First-principles data

1. trigonal Pb2SnSTe2 [P3m1, No. 156]: r2SCAN+rVV10+SOC E_f -0.41 eV/atom
2. La2ZrRh4Sb3 [P-4m2], neutral La vacancy, 30-atom cell, from the pure elements: SevenNet-0 (machine-learned potential) ΔE_f 3.38 eV
3. monoclinic Ag4Ge2S4TeSe [Cm, No. 8]: WC (remark: doubtful: it includes the strain energy of another functional's geometry) formation energy referenced to the Cmc21 phases of Ag2GeS2Se and Ag2GeS2Te 2.938 meV per atom
4. orthorhombic GaTaO4 [Pna2_1, No. 33]: MACE-MPA-0 (machine-learned potential) volume per atom 11.0 Å^3/atom
5. orthorhombic PtAuAg2 [Pmm2, No. 25]: mBEEF mean density of states in a window of roughly ±0.2 eV centred on E_F 0.342 states/eV per atom, avg. Fermi velocity v_F 8.186 10⁵ m/s
6. orthorhombic GeSi2 [Fmmm, No. 69], In incorporated on the Ge sublattice (next to 2 Ge and 2 Si), sublattice concentration 1/12: HSE06 (remark: doubtful) energy of substitution 1.17 eV
7. CsRhSe2 [R3m]: PBEsol computed band gap E_g 0.82 eV
8. RbMgAgTe2, slab model of the (100) surface, roughly 9 angstroms thick: N12-SX computed band gap E_g 2.19 eV